crystal & system & functional & remark & ¹⁷O isotropic hyperfine coupling constant [MHz] & smallest-magnitude ¹⁷O A-tensor principal component [MHz] & ¹⁷O hyperfine principal value (intermediate in magnitude) [MHz] & principal ¹⁷O HFCC (largest in magnitude) [MHz] \\
\hline
non-crystalline In-Zn oxide of metal composition In:Zn = 1:1 & O atom (neighbours Zn at 1.99 Å (which has 4 O), Zn at 2.01 Å (4 O), In at 2.01 Å (3 O); 3.89 Å from the defect) at an O vacancy holding one H (charge 0; as H on metal; the missing O was bonded to 1 In and 2 Zn; nearest metals Zn at 1.6 Å, In at 2.1 Å, Zn at 2.3 Å, In at 2.9 Å and Zn at 3.4 Å) & LAK on r2SCAN geometries & not checked against measurements; a learned potential made the glass; this form is never the stable one in HSE06 & -22.5 & -10.6 & -11.4 & -45.5 \\
a-In–Ga–Zn–O with cation ratio In:Ga:Zn = 1:4:1 & O atom (neighbours Ga at 1.87 Å (which has 4 O), Ga at 1.92 Å (4 O), In at 2.19 Å (5 O); 2.87 Å from the defect) at an O vacancy (charge +1; the missing O was bonded to 3 Ga; nearest metals Ga at 1.8 Å, Ga at 2.1 Å, Ga at 3.0 Å, Zn at 3.1 Å and Ga at 3.5 Å) & LAK on r2SCAN geometries & not checked against measurements; a learned potential made the glass; this form is never the stable one in HSE06 & -64.3 & -57.2 & -57.4 & -78.3 \\
a-In–Ga–Zn–O with cation ratio In:Ga:Zn = 2:3:1 & O atom (neighbours Ga at 1.85 Å (which has 4 O), In at 2.09 Å (5 O), In at 2.21 Å (5 O); 2.16 Å from the defect) at an O vacancy (charge +1; the missing O was bonded to 1 In and 2 Ga; nearest metals Ga at 1.8 Å, In at 2.0 Å, Ga at 2.2 Å, Zn at 3.0 Å and In at 3.2 Å) & LAK on r2SCAN geometries & not checked against measurements; a learned potential made the glass; this form is never the stable one in HSE06 & -54.5 & -42.7 & -43.0 & -77.7 \\
amorphous In-Ga-Zn oxide (In:Ga:Zn = 1:3:6) & O atom (neighbours Ga at 1.83 Å (which has 4 O), Zn at 1.89 Å (4 O), In at 2.08 Å (3 O); 3.51 Å from the defect) at an O vacancy holding one H (charge 0; as H on metal; the missing O was bonded to 4 Zn; nearest metals Zn at 1.8 Å, Zn at 2.2 Å, Zn at 2.8 Å, Zn at 2.9 Å and In at 3.4 Å) & HSE06 on r2SCAN geometries & not checked against measurements; a learned potential made the glass; it may ionize in a larger cell; this form is never the stable one in HSE06 & -103 & -91.0 & -91.0 & -128 \\